Simulation summary

[sX-LDA] orthorhombic MgSn7O8 (space group No. 38), freestanding sheet, 2 layers thick: calculated smallest direct gap = 1.923 eV
[SevenNet-l3i5 (machine-learned potential)] MgLaNiAl (space group Cmc21): shear modulus (Hill average) = 17.30 GPa, Young's modulus (Hill average) = 47.22 GPa, Poisson's ratio (Hill average) = 0.365, longitudinal speed of sound in a polycrystal = 4.033 km/s, transverse speed of sound in a polycrystal = 1.860 km/s, elastic Debye temperature = 227.3 K
[HISS] tetragonal YTi2Ga2 (space group No. 139): calculated band gap = 0.00 eV
[AM05] cubic NiAu7 (space group No. 225) (remark: doubtful): density of states within about 0.4 eV of the Fermi level = 0.525 states/eV per atom
[PBEsol] orthorhombic Co2Pt6Ni (space group No. 69), (010)-oriented surface, d_slab = 16.8 Å: surface energy = 1.99 J/m²
[r²SCAN] monoclinic In7As2Sb5 (space group No. 12), Si-on-As substitution, substitution level 1/6 (remark: doubtful): substitution energy = 1.31 eV
[BEEF-vdW] monoclinic InGa5Sb3BiAs2 (space group No. 6) (remark: doubtful: it includes the strain energy of another functional's geometry): energy of mixing from InGa5Sb3As3 and InGa5Sb3Bi3 in the Pmm2 structure = 6.899 meV/atom
[BLYP] monoclinic Mg3SeTe2 (space group No. 9), (010)-oriented surface, d_slab = 20.0 Å: ionization potential = 5.53 eV
[PBEsol] tetragonal HfGeS (space group No. 129), (100)-oriented surface, d_slab = 9.0 Å: work function = 4.52 eV
[sX-LDA] AcAt3, (0001) film, about 12 Å thick, with Cl for the outermost At: calculated band gap = 2.56 eV
[rVV10] TiMnTe4 (space group P-3m1): density of states within about 0.4 eV of the Fermi level = 0.659 states/eV per atom, spin polarisation near the Fermi level = -10.56 %, largest spin moment on one atom = 2.997 μB
[r²SCAN] Fe3PtPd3Ni5 (space group Pm), neutral Pt-on-Fe antisite (next to 6 Ni, 4 Pd and 2 Pt), 24-atom cell, from the pure elements: defect formation energy = 0.53 eV
[rVV10] monoclinic Sn3Se3S (space group No. 11): bulk modulus = 33 GPa
[MS0] rhombohedral SrAuAg2 (space group No. 160), (11-20)-oriented surface, d_slab = 4.7 Å (remark: doubtful): work function = 3.91 eV
[PET-OMat-S (machine-learned potential)] tetragonal Ca5AuZn4 (space group No. 123): shear modulus (Hill average) = 20.82 GPa, Young's modulus (Hill average) = 51.80 GPa, elastic constant C11 = 56.19 GPa, elastic constant C12 = 22.83 GPa, elastic constant C13 = 23.23 GPa, elastic constant C33 = 52.72 GPa
[PBEsol] tetragonal Ag2HgGeSe4 (space group No. 121): energy of formation = -0.17 eV per atom
[PBEsol] ZrS2 (zirconium disulphide), Se-on-S substitution in a sheet, 2.08% Se doping: electron affinity = 5.35 eV
[r²SCAN] TaPd (space group P4/mmm), (110) surface, 11.8 Å film: calculated band gap = 0.00 eV
[HSE06+D3] trigonal La2SnI2 (space group No. 164), freestanding sheet, 1 layer thick: calculated band gap = 0.58 eV
[PBEsol] trigonal Ir2Rh3Co5 (space group No. 156), Fe-on-Co substitution (site 3 of 5), 6.67% Fe doping: lattice constant a = 2.626 Å, lattice constant c = 20.65 Å, mean distance from the doped site to its 12 nearest neighbours = 2.539 Å, change in volume per atom = 0.187 %
[r²SCAN] triclinic RaGa2SiSe6 (space group No. 1), neutral interstitial H atom, cell size N_atoms = 30: largest shift of a host atom = 0.209 Å
[HISS] monoclinic NaAg11Sb4O16 (space group No. 3): hole mass (harmonic mean over directions) = 1.988 m_e
[r²SCAN+rVV10] tetragonal Rh4Ni (space group No. 87), neutral Ni antisite on the Rh site, cell size N_atoms = 30: density of states within about 0.4 eV of the Fermi level = 1.508 states/eV per atom
[PET-MAD-S 1.6 (machine-learned potential)] tetragonal Ir2AuZn3 (space group No. 123): bulk modulus = 172 GPa